Calculated properties

ωB97X-D3(BJ) gives gaseous SiF3(Me-amd)⁺ (doublet, cation of: (N,N'-dimethylacetamidinato)trifluorosilane) a shortest center-to-ligand Si-F distance of 1.575 Å, a center-to-ligand d<sub>max</sub>(Si–F) of 1.585 Å, a shortest center-to-ligand Si-N distance of 1.878 Å, a center-to-ligand d<sub>max</sub>(Si–N) of 2.089 Å, a minimum F-Si-F angle of 103 deg and a widest angle at silicon between two Si–F bonds of 118 deg.
ωB97X-D3(BJ) predicts that gaseous SiF3(Me-amd) (name: (N,N'-dimethylacetamidinato)trifluorosilane) has a shortest center-to-ligand Si-F distance of 1.603 Å, a center-to-ligand d<sub>max</sub>(Si–F) of 1.624 Å, a shortest center-to-ligand Si-N distance of 1.788 Å, a center-to-ligand d<sub>max</sub>(Si–N) of 1.994 Å, a minimum F-Si-F angle of 98 deg and a widest angle at silicon between two Si–F bonds of 113 deg.
ωB97X-D3(BJ) gives gaseous SiF4(NMe3) (name: tetrafluoro(trimethylamine)silicon) a shortest center-to-ligand Si-F distance of 1.605 Å, a center-to-ligand d<sub>max</sub>(Si–F) of 1.614 Å, an internuclear separation R(Si–N) of 2.108 Å, a minimum F-Si-F angle of 96 deg, a widest angle at silicon between two Si–F bonds of 119 deg and a F-Si-N bond angle (min.) of 84 deg.
ωB97X-D3(BJ) gives gaseous SiF3(OPh)⁺ (doublet, cation of: trifluoro(phenoxy)silane) a shortest center-to-ligand Si-F distance of 1.550 Å, a center-to-ligand d<sub>max</sub>(Si–F) of 1.560 Å, an internuclear separation R(Si–O) of 1.679 Å, a minimum F-Si-F angle of 111 deg, a widest angle at silicon between two Si–F bonds of 113 deg and a F-Si-O bond angle (min.) of 105 deg.